Calculated properties

crystal; symmetry; case; method; result
SnSb2O7; C2221; -; r2SCAN+rVV10; computed direct band gap 0.90 eV
BaRuF5; P212121; -; DFT (r2SCAN); incompressibility 57 GPa
Cr2VO5; P2/c; -; r2SCAN+U; formation energy per atom -2.39 eV/atom
NbNF2; #62; -; r2SCAN+rVV10; computed Eg 1.44 eV
bismuth ruthenium oxide Bi2RuO6; #15; -; DFT (r2SCAN); incompressibility 88 GPa
scandium nickel silicide Sc2Ni3Si; #194; (10-10)-oriented surface, no spin; DFT (r2SCAN); work function 3.65 eV
Ag3InGeO5; P-1; -; r2SCAN+rVV10; "mass density 7.07 g/cm^3; E_compound − E_competing phases 20 meV/atom; atomization energy per atom 4.15 eV/atom"
Ti2Co3CuGa2 intermetallic; #132; -; DFT (r2SCAN); energy of the lowest non-ferromagnetic order relative to the ferromagnetic state 8 meV per magnetic atom
barium ruthenium oxide BaRu2O6; #162; -; hybrid DFT (HSE06); computed direct band gap 2.27 eV
calcium lanthanum iridium oxide CaLa2IrO6; #2; -; DFT (r2SCAN); V/N 15.0 Å3/atom
magnesium iron indium oxide MgFeInO4; #160; -; r2SCAN+U; V/N 11.8 Å3/atom
Li2Ba4Hf5Ta6O23; #164; -; DFT (r2SCAN); "mass density 9.18 g/cm^3; E_compound − E_competing phases 82 meV/atom; atomization energy per atom 7.02 eV/atom"